DFT results

Within r2SCAN, tetragonal Ba5MgZn4 (space group P4/mmm) is found to have a n(Ba 5p) per atom summed over filled states of 6.0, a centre of gravity of the occupied Ba 5p states with respect to the Fermi energy of -14.12 eV, a n(Zn 3d) per atom summed over filled states of 10 and a centre of gravity of the occupied Zn 3d states with respect to the Fermi energy of -7.20 eV. orthorhombic Li5SbS3I2 (space group Pnnm) was studied in r2SCAN, where its n(Sb 5s) per atom summed over filled states equals 1.8, its band center ε_5s − E_VBM of occupied Sb states equals -7.97 eV, its n(Sb 5p) per atom summed over filled states equals 2.5, its n(S 3p) per atom summed over filled states equals 5.0, its band center ε_3p − E_VBM of occupied S states equals -1.83 eV and its n(I 5p) per atom summed over filled states equals 5.7. Within r2SCAN+U, NaLa2NpO6 (space group P21/c) is found to have a n(Np 5f) per atom summed over filled states of 3.6, a band center ε_5f − E_VBM of occupied Np states of -1.64 eV, a n(O 2p) per atom summed over filled states of 4.7 and a band center ε_2p − E_VBM of occupied O states of -2.94 eV. cubic Sr2TaWO6 (space group Fm-3m) was studied in r2SCAN+U, where its n(W 5d) per atom summed over filled states equals 4.0, its band center ε_5d − E_VBM of occupied W states equals -3.83 eV, its n(Ta 5d) per atom summed over filled states equals 2.5, its band center ε_5d − E_VBM of occupied Ta states equals -6.49 eV, its n(O 2p) per atom summed over filled states equals 5.1 and its band center ε_2p − E_VBM of occupied O states equals -5.22 eV. monoclinic LiAc2PdO6 (space group P21/c) was studied in r2SCAN, where its n(Pd 4d) per atom summed over filled states equals 7.7, its centre of gravity of the occupied Pd 4d states with respect to the Fermi energy equals -4.32 eV, its n(Ac 6d) per atom summed over filled states equals 1.0, its centre of gravity of the occupied Ac 6d states with respect to the Fermi energy equals -2.47 eV, its n(Ac 5f) per atom summed over filled states equals 0.4 and its centre of gravity of the occupied Ac 5f states with respect to the Fermi energy equals -2.19 eV. Within r2SCAN, AgScSnS3 (space group Pnma) is found to have a n(S 3p) per atom summed over filled states of 4.8 and a band center ε_3p − E_VBM of occupied S states of -2.83 eV. tetragonal Pd12CuIn3 (space group P4/mmm) was studied in r2SCAN, where its n(Pd 4d) per atom summed over filled states equals 9.4, its centre of gravity of the occupied Pd 4d states with respect to the Fermi energy equals -2.55 eV, its n(Cu 3d) per atom summed over filled states equals 9.7, its centre of gravity of the occupied Cu 3d states with respect to the Fermi energy equals -2.27 eV, its n(In 5s) per atom summed over filled states equals 1.1 and its centre of gravity of the occupied In 5s states with respect to the Fermi energy equals -6.14 eV. monoclinic TlSeO2F (space group P21/m) was studied in r2SCAN+rVV10, where its n(O 2p) per atom summed over filled states equals 4.8, its band center ε_2p − E_VBM of occupied O states equals -2.84 eV, its n(F 2p) per atom summed over filled states equals 5.5 and its band center ε_2p − E_VBM of occupied F states equals -4.42 eV.